Simulation summary

## tin(IV) sulfide (space group P3̄m1), 1T, tension along [0001], other stresses relaxed
r2SCAN+rVV10 results
smallest tin–sulfur separation at maximum stress between atoms that were neighbours at zero strain: 2.57 Å
largest separation of initially neighbouring tin and sulfur atoms at the highest stress reached: 2.57 Å